CrIr (space group P4/mmm), (110) face, 16.8 Å thin film by r2SCAN (remark: doubtful: the cells may be in different spin or electronic states, so their differences needn't come from the stated change) → net magnetization 1.2 μ_B/atom